clean (100)-oriented TiN surface, I atom (bonded to C, and to Ti of the surface) of intact adsorbed EtI, coverage 0.86 × 10¹⁴ cm⁻² by r2SCAN ΔSCF on r2SCAN+rVV10 geometries (remark: not checked against measurements) -> core-level I 3d5/2 binding-energy shift (relative to I bonded to C in gaseous EtI, after adding the adsorbate-free surface's work function) -2.84 eV, initial-state part of the I 3d5/2 shift (relative to I bonded to C in gaseous EtI, after adding the adsorbate-free surface's work function) 0.58 eV, final-state (screening) part of the I 3d5/2 shift (relative to I bonded to C in gaseous EtI, after adding the adsorbate-free surface's work function) -3.42 eV
Ru(0001)-(2×2) with 0.25 ML of O in hcp sites, I atom (bonded to Ti, and to Ru of the surface) of intact adsorbed TiI4, coverage 0.99 × 10¹⁴ cm⁻² by RPBE ΔSCF on r2SCAN+rVV10 geometries (remark: not checked against measurements; partly dissociated, with a bond stretched by over 18%; at best metastable, as a reacted form is lower; a bond of the surface opens) -> core-level I 3d5/2 binding-energy shift (relative to I bonded to Ti in gaseous titanium tetraiodide, after adding the adsorbate-free surface's work function) -1.64 eV
bare Cu(111), I atom (bonded to 3 Cu of the surface; one of 4 alike) of reacted GeI4 (split into GeI (on Cu) and 3 × I (on Cu)), coverage 1.14 per nm² by PBEsol ΔSCF on r2SCAN+rVV10 geometries (remark: not checked against measurements; other products may be lower) -> chemical shift of the iodine 3d5/2 binding energy relative to iodine bonded to germanium in GeI₄ vapour, corrected by adding the work function of the adsorbate-free surface -2.11 eV
α-Al₂O₃ (0001) (hydroxylated, bridging OH: 15.3 nm⁻²), I atom (bonded to Hf; accepting 2 H bonds from O; one of 4 alike) of intact adsorbed HfI4, coverage 0.73 × 10¹⁴ cm⁻² by HSE06 ΔSCF on r2SCAN+rVV10 geometries (remark: not checked against measurements) -> I 3d5/2 core-level shift (CLS) from the line of I bound to Hf in gas-phase HfI₄ -3.50 eV
p(2×2)-O/Ir(111) (0.25 ML, fcc hollow), I atom (bonded to 3 Ir of the surface) of reacted HfI4 (split into HfI3 (on Ir and O) and I (on Ir)), coverage 0.98 × 10¹⁴ cm⁻² by PBEsol ΔSCF on r2SCAN+rVV10 geometries (remark: not checked against measurements; other products may be lower) -> chemical shift of the iodine 3d5/2 binding energy relative to iodine bonded to hafnium in HfI₄ vapour, corrected by adding the work function of the adsorbate-free surface -0.76 eV
Mo(110), with half a layer of O in threefold hollows (2×1), I atom (bonded to C, and to 2 Mo of the surface) of intact adsorbed EtI, coverage 0.89 per nm² by r2SCAN ΔSCF on r2SCAN+rVV10 geometries (remark: not checked against measurements) -> core-level I 3d5/2 binding-energy shift (relative to I bonded to C in gaseous EtI, after adding the adsorbate-free surface's work function) -0.69 eV, initial-state part of the I 3d5/2 shift (relative to I bonded to C in gaseous EtI, after adding the adsorbate-free surface's work function) 2.20 eV, final-state (screening) part of the I 3d5/2 shift (relative to I bonded to C in gaseous EtI, after adding the adsorbate-free surface's work function) -2.89 eV
(101)-oriented α-cristobalite SiO₂ with a single-silanol surface concentration of 4.9 × 10¹⁴ cm⁻², I atom (in H2ISi; bonded to Si; accepting an H bond from O) of the adsorbed product of the step O-H* + SiH2I2 → O-SiH2I* + HI, coverage 0.61 × 10¹⁴ cm⁻² by r2SCAN ΔSCF on r2SCAN+rVV10 geometries (remark: not checked against measurements; the product may have lower forms) -> I 3d5/2 core-level shift (CLS) from the line of I bound to Si in gas-phase SiH₂I₂ -0.40 eV, initial-state I 3d5/2 chemical shift referenced to Si-bonded I in the free SiH₂I₂ molecule 0.10 eV, I 3d5/2 final-state shift (screening part only) vs. Si-bonded I in SiH₂I₂(g) -0.50 eV
clean (110)-oriented RuAl surface, I atom (bonded to H, and to 2 Ru of the surface) of intact adsorbed HI, coverage 1.00 × 10¹⁴ cm⁻² by RPBE ΔSCF on r2SCAN+rVV10 geometries (remark: not checked against measurements; at best metastable, as a reacted form is lower) -> chemical shift of the iodine 3d5/2 binding energy relative to iodine bonded to hydrogen in HI vapour, corrected by adding the work function of the adsorbate-free surface -2.01 eV
Si(100)-(2×1):Cl with Cl–Si–Si–Cl dimers, I atom (in H2ISi; bonded to Si) of reacted SiH2I2 (split into ClH2ISi (with Cl from the slab, with no bond to the surface) and I (on Si)), coverage 0.85 × 10¹⁴ cm⁻² by r2SCAN ΔSCF on r2SCAN+rVV10 geometries (remark: not checked against measurements; other products may be lower) -> I 3d5/2 core-level shift (CLS) from the line of I bound to Si in gas-phase SiH₂I₂ -0.74 eV, initial-state I 3d5/2 chemical shift referenced to Si-bonded I in the free SiH₂I₂ molecule 0.24 eV, I 3d5/2 final-state shift (screening part only) vs. Si-bonded I in SiH₂I₂(g) -0.98 eV
clean (110)-oriented NiAl surface, I atom (bonded to 2 Ni and Al of the surface; one of 3 alike) of reacted SiI4 (split into Si (on Al and Ni) and 4 × I (on Al and Ni)), coverage 1.08 × 10¹⁴ cm⁻² by RPBE ΔSCF on r2SCAN+rVV10 geometries (remark: not checked against measurements; other products may be lower) -> chemical shift of the iodine 3d5/2 binding energy relative to iodine bonded to silicon in SiI₄ vapour, corrected by adding the work function of the adsorbate-free surface -1.86 eV
amorphous HfO₂ surface with OH at an areal density of 6.7 nm⁻², I atom (bonded to Hf of the surface; accepting an H bond from O) of reacted HI (split into I (on Hf) and H (on O)), coverage 0.84 × 10¹⁴ cm⁻² by PBEsol ΔSCF on r2SCAN+rVV10 geometries (remark: not checked against measurements; one small patch, and a learned potential made the glass; other products may be lower) -> I 3d5/2 core-level shift (CLS) from the line of I bound to H in gas-phase HI -4.61 eV
amorphous InGaZnO₄ surface with OH at an areal density of 6.9 nm⁻², I atom (bonded to Si; accepting an H bond from O) of intact adsorbed SiH2I2, coverage 0.86 × 10¹⁴ cm⁻² by HSE06 ΔSCF on r2SCAN+rVV10 geometries (remark: not checked against measurements; one small patch, and a learned potential made the glass; the surface is metastable, as it has a lower form; at best metastable, as a reacted form is lower) -> I 3d5/2 core-level shift (CLS) from the line of I bound to Si in gas-phase SiH₂I₂ -1.17 eV
bare, unpassivated (1̄11) surface of the monoclinic polymorph of ZrO₂, I atom (bonded to 2 Zr of the surface) of reacted SiH2I2 (split into H2ISi (on O and Zr) and I (on Zr)), coverage 0.75 × 10¹⁴ cm⁻² by PBEsol ΔSCF on r2SCAN+rVV10 geometries (remark: not checked against measurements; other products may be lower) -> I 3d5/2 core-level shift (CLS) from the line of I bound to Si in gas-phase SiH₂I₂ -2.57 eV